{"formula": "Ti3Sn", "sg": "Pmmn, orthorhombic", "case": "at the lattice parameters of Ti3Al", "xc": "PBEsol", "ρ(300 K) [micro-ohm cm]": 91}
{"formula": "Pt5Rh", "sg": "P4/mmm, tetragonal", "xc": "PBEsol", "ρ(300 K) [micro-ohm cm]": 11}
{"formula": "LaYS2", "sg": "P4/mmm, tetragonal", "xc": "PBEsol", "ρ(300 K) [micro-ohm cm]": 20}
{"formula": "Ti3HfCN3", "sg": "I4mm, tetragonal", "xc": "r2SCAN", "ρ(300 K) [micro-ohm cm]": 20}